Calculated properties

| Formula | Space group | System | Functional | Volume [Å³/atom] |
|---|---|---|---|---|
| TaOsHgZn | P4mm | at 8 GPa | DFT (PBEsol) | 15.7 |